Sr3Ga (space group No. 123) by PBEsol (remark: without LO-TO splitting) -> highest phonon wavenumber at q = 0 (without LO–TO splitting) 118 cm^-1
WTa (space group No. 35) by TPSS -> DOS near E_F (about ±0.2 eV) 0.731 states/eV per atom